## methylated amorphous SiO₂ with 2.8 Si-CH₃/nm² and 1.4 OH/nm² (model of SiOCH), reaction O-H* + RuCpEt(CO)2 → O-RuEt(CO)2* + CpH (RuCpEt(CO)2 = dicarbonyl(cyclopentadienyl)(ethyl)ruthenium) at a full inhibitor layer of (dimethylamino)trimethylsilane (bound by SiMe3(NMe2) + H* → SiC3H9* + C2H7N; 0.7 per nm²), 1.45 nm² cell, gas at 10 Pa
transition-state theory on optB88-vdW//r²SCAN+rVV10 results
remark: not checked against measurements; one patch of a glass that a learned potential made; the slab may have a lower form; with estimated vibrations
log10 of net reaction events per site per second at 150 °C, disregarding competing reactions: -10.9
log10 of net reaction events per site per second at 250 °C, disregarding competing reactions: -8.5
log10 of net reaction events per site per second at 350 °C, disregarding competing reactions: -7.3

## polar orthorhombic (Pca21) HfO2, (011) film at +1% biaxial strain, uniform polarization reversal with the polar and spacer layers swapping roles
r²SCAN results
remark: the same calculation in r2SCAN+rVV10 missed its lab check; real films switch at far lower fields
intrinsic coercive field from max. dE/dP along the path, forward switching: 17.4 MV/cm
intrinsic switching field from the maximum slope of the energy path, backward: 17.3 MV/cm

## SiH₃N(CH₃)₂ + SiH₂Cl₂ → SiH₃SiHCl₂ + HN(CH₃)₂ (silylation, gas phase)
r²SCAN-D4//ωB97X-D3(BJ) results
remark: not checked against measurements
heat of reaction ΔH at 298 K: 44.2 kJ/mol

## gaseous Ni(PF3)4, name: tetrakis(trifluorophosphine)nickel
r²SCAN-D4//ωB97X-D3(BJ) results
remark: not checked against measurements; the double hybrid and the other functionals disagree
vertical IE: 9.45 eV
ionization energy (adiabatic): 8.72 eV

## wurtzite AlN:Mg,Zr (12.5 cation% Mg, 12.5 cation% Zr, substituted as whole cation columns along c), stress-free, Al36Mg6Zr6N48 cell
PBEsol results
clamped static relative permittivity perpendicular to the c axis: 9.40
static dielectric constant along c at fixed strain: 13.10

## silicon, defect pair of In on a lattice site and B on a lattice site, charge -1, spin 1/2, about C3v symmetry, nucleus: Si with 4 Si at 2.35 to 2.36 Å, 6.25 Å from the atom with the most spin, mean of 3 alike
HSE06 results
remark: the isotropic part lacks core polarization
eigenvalue of A(²⁹Si) closest to zero: -2.58 MHz
median-magnitude eigenvalue of A(²⁹Si): -2.77 MHz
²⁹Si A-tensor eigenvalue of greatest magnitude: -11.2 MHz

## perovskite CaTiO₃:La,Al (4 La_Ca + 4 Al_Ti per 8 f.u.), one quasi-random cell, stress-free, space group P1
r²SCAN+rVV10 results
remark: not checked against measurements
avg. bond distance for Al: 1.908 Å
length of the shortest bond to any aluminum atom: 1.873 Å
Al effective coordination number: 6
largest deviation of Al from its ideal lattice site: 0.05 Å
largest deviation of O from its ideal lattice site: 0.50 Å

## tetragonal (P42/nmc) ZrO2 with La on 12.5% of the cation sites and F on 6.25% of the anion sites, stress-free, one quasi-random Zr28La4O60F4 cell
PBEsol results
remark: the same calculation in r2SCAN+rVV10 missed its lab check; the tetragonal cell is distorted, and is tetragonal only on average
mean static k value at fixed strain: 37.9
lowest eigenvalue of the clamped static dielectric tensor: 24.3
middle eigenvalue of the static dielectric tensor at fixed strain: 42.2
highest principal static k value at fixed strain: 47.2